{"compound": "amorphous In-Ga-Zn oxide (In:Ga:Zn = 1:2:1)", "system": "Ga atom (with a share of the trapped electrons; neighbours O at 1.86, 1.87 and 1.92 Å; nearest metal In at 2.64 Å; 1.7 Å from the defect) at an O vacancy (charge 0; the missing O was bonded to 1 In, 1 Ga and 1 Zn; nearest metals In at 1.3 Å, Ga at 1.7 Å, Zn at 3.2 Å, In at 3.4 Å and Zn at 3.5 Å)", "method": "HSE06 ΔSCF on r²SCAN geometries", "remark": "not checked against measurements; a learned potential made the glass; includes a lasting rearrangement of the glass", "Ga 2p core-level binding energy shift relative to the Ga average in the defect-free film [eV]": 0.11}
{"compound": "hexagonal La2O3", "space_group": "P-3m1", "system": "Hf on La's site next to interstitial O, charge +2, spin 1/2, about C1 symmetry, nucleus: La with 7 O at 2.32 to 2.73 Å, 2.65 Å from the atom with the most spin", "method": "DFT-HSE06", "remark": "the isotropic part lacks core polarization", "¹³⁹La Fermi contact hyperfine coupling [MHz]": 11.3, "lanthanum-139 axial hyperfine parameter b (with A∥ = a + 2b) [MHz]": 18.8}
{"compound": "MgO", "system": "defect pair of aluminum on the magnesium site and nitrogen on the oxygen site, charge +1, spin 1/2, about C2v symmetry, nucleus: Mg with 5 O at 2.10 to 2.11 Å and 1 N at 2.24 Å, 2.24 Å from the atom with the most spin", "method": "DFT-HSE06", "e²qQ/h for ²⁵Mg [MHz]": 0.90, "Voronoi spin population of the atom [electrons]": -0.003, "local s-channel spin population (PAW-sphere projection) [electrons]": -0.001, "spin-up minus spin-down p occupation in the atom's PAW sphere [electrons]": -0.001}
{"compound": "Ruddlesden-Popper phase Ca₄Hf₃O₁₀", "system": "biaxially strained (001) film, ε = 0%, space group P21/c", "method": "DFT-PBEsol", "remark": "not checked against measurements; the Ruddlesden-Popper cell can't hold tilts that may lower it", "frequency of the lowest optical mode at Γ in the 34-atom cell without LO-TO splitting [cm⁻¹]": 64, "frequency of the highest zone-center optical mode (34 atoms per cell, no LO/TO splitting) [cm⁻¹]": 783}
{"compound": "amorphous SiOC (9 at.% C, no H, modeled as Si₄₂C₁₀O₆₄)", "system": "reaction Si-C + CH3OH → Si-OCH3 + H-C of one molecule with one Si-C bond, attack at Si with 2 O and 2 C nearest neighbors, breaking a typical 1.95 Å bond to C, which has 4 Si neighbors and bond angles of 96°, 103° and 127° with that bond", "method": "transition-state theory on r²SCAN+rVV10", "remark": "not checked against measurements; the glass is a bond-switching model; may be several orders of magnitude too high; no tunnelling or back reaction", "common logarithm of the rate constant in s⁻¹ at T = 25 °C, given a molecule neighboring the bond": -29.2, "log10 per-bond rate (s⁻¹, equilibrated with 1 bar of gas, 25 °C)": -29.2}
{"compound": "Si", "system": "defect pair of a platinum substitutional and a selenium substitutional, charge 0, spin 1, about C3v symmetry, nucleus: Si with 4 Si at 2.36 Å, 3.81 Å from the atom with the most spin, mean of 6 alike", "method": "DD-PBE0 on HSE06 geometries", "remark": "the ground state is unsure; sensitive to the k-mesh", "Voronoi spin population of the atom [electrons]": 0.048}
{"compound": "product complex of the gas-phase protolysis Sc(Me-amd)3 + HI → Sc(Me-amd)2I + HMe-amd", "system": "singlet; HMe-amd: N,N'-dimethylacetamidine, Me-amd: N,N'-dimethylacetamidinate", "method": "ωB97X-D3(BJ)", "entropy relative to the separated reactants at 298 K and 1 bar [J/(mol K)]": -158.9, "Hirshfeld group charge Q of the atoms originating from the first reactant [e]": 0.21}
{"compound": "β-Si₃N₄ (0001) surface without adsorbates", "system": "F atom (bonded to Si of the surface; F-surface Si 1.57 Å) of reacted MoF6 (split into F3Mo (on N) and 3 × F (on Si)), adsorption density 0.67 nm⁻²", "method": "PBEsol ΔSCF on r²SCAN+rVV10 geometries", "remark": "its lab check passed, but had no case like this; the surface is metastable, as it has a lower form; other products may be lower", "F 1s binding energy (referenced to the vacuum level of the adsorbate-free surface, calibrated to one measured line) [eV]": 691.63}
{"compound": "GaAs", "system": "defect pair of silicon on the gallium site and a vacant gallium site, charge 0, spin 1, about C1 symmetry, nucleus: As with 4 Ga at 2.45 to 2.48 Å, 4.02 Å from the atom with the most spin", "method": "DFT-HSE06", "remark": "the ground state is unsure; the isotropic part lacks core polarization; in a test radical the isotropic part was over 25% off the all-electron value", "⁷⁵As isotropic hyperfine coupling constant a_iso [MHz]": 15.1, "b(⁷⁵As) (anisotropic hf term, A∥ = a + 2b) [MHz]": 8.92}
{"compound": "180° domain wall on (100) in ferroelectric orthorhombic Pca2_1 HfO₂ with Ce substituted for Hf at the wall", "system": "reversed tetragonal distortion with in-register polar layers, q = 0, site (0, 0, 0) of the nonpolar parent cell, 51 Å² of wall per defect", "method": "PBEsol on r²SCAN+rVV10 geometries", "remark": "not checked against measurements", "Eb to the domain wall (positive if attractive) [eV]": 0.247, "absolute difference in defect energy between the two domains [eV]": 0.003}
{"compound": "single Cr adatom on free-standing pristine monolayer h-BN under 2% biaxial tensile strain", "system": "adatom at its adsorption site, supercell with 72 sheet atoms", "method": "HSE06+rVV10 on r²SCAN+rVV10 geometries", "E_HOMO vs. vacuum level on the side with the atom [eV]": -4.04, "lowest unoccupied molecular orbital (LUMO) energy with respect to the vacuum on the atom's side of the sheet [eV]": -1.68}
{"compound": "Rh", "space_group": "Fm-3m, #225", "system": "(111) cleavage through a layer of substitutional Mo on Rh sites, 4.0 Mo atoms/nm² (1 per 4 primitive surface cells), charge-neutral supercell, cleaved between atomic layers 2.19 Å apart", "method": "PBEsol on rescaled r²SCAN geometries", "remark": "not checked against measurements; may be of another magnetic state", "W_sep(with Mo) − W_sep(pure) per Mo atom for rigid cleavage [eV]": 0.53, "critical stress σc for rigid cleavage, estimated at the r²SCAN peak-stress opening [GPa]": 39.1, "relative change in peak traction compared with the pure crystal, estimated at the r2SCAN peak opening [%]": 3.3}